Calculated properties

[LAK] AlGaSi2O6 (P31m): harmonic average of the effective mass of holes over crystal directions = 0.738 mₑ, alloy formation enthalpy from the P-31m parent compounds GaSiO3 and AlSiO3 = -19.79 meV/atom
[PBEsol] RuTi3Zn2 (P4/mmm): C33 = 180.3 GPa, C44 = 88.65 GPa, Poisson's ratio νH in the Hill approximation = 0.297, longitudinal acoustic velocity (polycrystalline average) = 5.943 km s⁻¹, S-wave velocity of the polycrystalline material = 3.192 km s⁻¹, Debye temperature ΘD from the average sound velocity = 433.8 K